Calculated properties

Within HSE06//r2SCAN+rVV10, the removal of one surface atom as SiF4(g) on Si(100)-p(2×2) + 10.2 F/nm², adsorbed on the bare buckled-dimer surface (surface area of 1.18 nm² per cell) (remark: not checked against measurements; a rebuilt layer, which a real surface needn't reach; an upper bound) is found to have a removal energy (at the easiest site found, with any ligands taken from the surface) of 2.75 eV.
The removal of one surface atom as Cu(g) on initially bare Cu(111), after adsorbing 18.2 Cl per nm² (0.66 nm² cell) was studied in RPBE//r2SCAN+rVV10 (remark: not checked against measurements; a rebuilt layer, which a real surface needn't reach; an upper bound; r2SCAN+rVV10's magnetism here may be an artefact), where its removal energy (at the easiest site found, with any ligands taken from the surface) equals 2.90 eV.